r2SCAN+rVV10 shifted to the HSE06 gap gives Ac2NTeF (No. 119) a n(E ⊥ c) at 589 nm of 2.75 and a refractive index n_c at 589 nm of 2.64.

r²SCAN predicts that La2Au4Zn3Sn (P-4m2) has an Au–Zn nearest-neighbor distance of 2.51 angstrom, an Au–Sn nearest-neighbor distance of 2.72 angstrom and a La–Au nearest-neighbor distance of 3.40 angstrom.

r²SCAN predicts that Ce2LiO2S2 (No. 12) has a saturation magnetization of 0.097 T and a spin polarization at E_F of 100 %.

r²SCAN gives WVSi4 (No. 12) a principal EFG component V_zz at the V site of -2.44 ×10²¹ V/m², an EFG asymmetry (V) of 0.13, a V quadrupolar coupling constant C_Q (absolute value) of 3.07 MHz, a highest ν_NQR(V) of 0.657 MHz, a principal EFG component V_zz at the W site of -15.2 ×10²¹ V/m² and an EFG asymmetry (W) of 0.14.

r²SCAN predicts that Ga3ScY (No. 63) has a plasma frequency of 2.98 eV, a root-mean-square Fermi velocity of 4.02 ×10⁵ m/s, a bulk resistivity × electron mean free path of 24.5 ×10⁻¹⁶ Ω m², a smallest principal plasma frequency of 1.96 eV, a maximum plasma energy ħω_p of 3.71 eV and a best-axis ρλ of 16.1 ×10⁻¹⁶ Ω m².

r²SCAN gives Ni4SrSi6 (No. 121) a Ni 3d PDOS per atom integrated over occupied states of 8.9, a centre of gravity of the occupied Ni 3d states with respect to the Fermi energy of -3.11 eV, a Si 3p PDOS per atom integrated over occupied states of 2.9 and a centre of gravity of the occupied Si 3p states with respect to the Fermi energy of -4.15 eV.

r²SCAN gives WKO2F3 (No. 74) an electron effective mass along a of 2.8 m₀, an electron mass parallel to the b-axis of 4.2 m₀ and an effective electron mass in the c direction of 7.9 m₀.

r2SCAN+U shifted to the HSE06 gap gives URb2I2Br4 (No. 12) a refractive index at 589 nm in a direction 9° from the b axis of 1.83, an index of refraction at 589 nm for light polarized 9° from the c-axis of 1.83 and a refractive index at 589 nm normal to the bc plane of 1.88.

r²SCAN predicts that Ir2RuFe (No. 123) has a principal EFG component V_zz at the Fe site of -2.30 ×10²¹ V/m², an EFG asymmetry (Fe) of 0.00, a principal EFG component V_zz at the Ru site of -2.22 ×10²¹ V/m², an EFG asymmetry (Ru) of 0.00, a Ru quadrupolar coupling constant C_Q (absolute value) of 24.7 MHz and a highest ν_NQR(Ru) of 7.41 MHz.

r²SCAN predicts that Np2Ba3O7 (No. 139) has a Np–O nearest-neighbor distance of 2.22 angstrom and a Ba–O nearest-neighbor distance of 2.52 angstrom.

r2SCAN+U+rVV10 predicts that VKAsI6 (No. 149) has an average on-site plus induced spin moment μ_s per V of 3 μB.

r²SCAN predicts that Y3TeO7 (Cmcm) has a reflectivity for light of wavelength 450 nm of 16 %, a reflectivity for light of wavelength 550 nm of 14 %, a reflectivity for light of wavelength 633 nm of 13 % and a reflectivity for light of wavelength 650 nm of 12 %.